When the initial uptake of tricarbonyl(trimethylenemethane)ruthenium after the inhibitor trimethoxy(propyl)silane (100 Pa; a full layer wherever it stays) on amorphous Si3N4 with 4.3 NH2 and 4.3 NH per nm² versus amorphous SiO2 with 4.1 OH per nm² (precursor at 10 Pa) is calculated with transition-state theory on rev-vdW-DF2//r2SCAN+rVV10 (no better than guessing on published processes) (remark: this method missed its lab check on sticking probabilities; first steps on ideal surfaces, not a film's selectivity; one patch of a glass that a learned potential made; the limits are for a further step that takes 1 s or no time; the reference surface relaxed to a lower form; the slab has a lower form; this approach missed its lab check on selectivity), the log₁₀ of uptake rate on Si3N4 over SiO2 (lower limit, 150 °C) is -6.4, the log₁₀ of uptake rate on Si3N4 over SiO2 (lower limit, 250 °C) is -6.5, the log₁₀ of uptake rate on Si3N4 over SiO2 (lower limit, 350 °C) is -5.2, the log10 of the Si3N4/SiO2 uptake rate ratio, upper limit, at 150 °C is -1.2, the log10 of the Si3N4/SiO2 uptake rate ratio, upper limit, at 250 °C is 1.4 and the log10 of the Si3N4/SiO2 uptake rate ratio, upper limit, at 350 °C is 3.4.